First-principles data

[r2SCAN+rVV10] amorphous S-Ge-Te (21 at.% Ge and 14 at.% Te, balance S) (remark: a learned potential made the glass): electronic dielectric constant = 5.55, static permittivity ε_s = 8.27
[r2SCAN+rVV10] amorphous zirconium lutetium lanthanum hafnium oxide (Lu/(Zr+Lu+La+Hf) = 0.18, La/(Zr+Lu+La+Hf) = 0.13, Hf/(Zr+Lu+La+Hf) = 0.05) (remark: a learned potential made the glass): electronic dielectric constant = 4.42, static permittivity ε_s = 21.9
[r2SCAN+rVV10] amorphous zirconium aluminum silicon hafnium oxide (Al/(Zr+Al+Si+Hf) = 0.22, Si/(Zr+Al+Si+Hf) = 0.08, Hf/(Zr+Al+Si+Hf) = 0.07) (remark: a learned potential made the glass): electronic dielectric constant = 4.12, static permittivity ε_s = 19.0
[r2SCAN+rVV10] amorphous In41Sn40Ga19 oxide (remark: a learned potential made the glass): electronic dielectric constant = 4.26, static permittivity ε_s = 15.4
[r2SCAN+rVV10] amorphous hafnium strontium oxide (Sr/(Hf+Sr) = 0.46) (remark: a learned potential made the glass): electronic dielectric constant = 3.61, static permittivity ε_s = 14.9
[r2SCAN+rVV10] amorphous tantalum silicon zirconium yttrium oxide (Si/(Ta+Si+Zr+Y) = 0.3, Zr/(Ta+Si+Zr+Y) = 0.22, Y/(Ta+Si+Zr+Y) = 0.1) (remark: a learned potential made the glass): electronic dielectric constant = 3.67, static permittivity ε_s = 13.8
[r2SCAN+rVV10] amorphous Ge35Sb14Se51 (remark: a learned potential made the glass): electronic dielectric constant = 11.7, static permittivity ε_s = 21.6
[r2SCAN+rVV10] amorphous Ge-Se-Te (38 at.% Se and 14 at.% Te, balance Ge) (remark: a learned potential made the glass): electronic dielectric constant = 13.3, static permittivity ε_s = 26.1
[r2SCAN+rVV10] amorphous Se-Ge-As (19 at.% Ge and 17 at.% As, balance Se) (remark: a learned potential made the glass): electronic dielectric constant = 6.61, static permittivity ε_s = 9.50
[r2SCAN+rVV10] amorphous hafnium silicon aluminum oxide (Si/(Hf+Si+Al) = 0.26, Al/(Hf+Si+Al) = 0.19) (remark: a learned potential made the glass): electronic dielectric constant = 3.44, static permittivity ε_s = 11.7
[r2SCAN+rVV10] amorphous Zn53In47 oxide (remark: a learned potential made the glass): electronic dielectric constant = 4.54, static permittivity ε_s = 14.4
[r2SCAN+rVV10] amorphous hafnium silicon zirconium oxide (Hf0.59Si0.3Zr0.11O2) (remark: a learned potential made the glass): electronic dielectric constant = 3.69, static permittivity ε_s = 13.8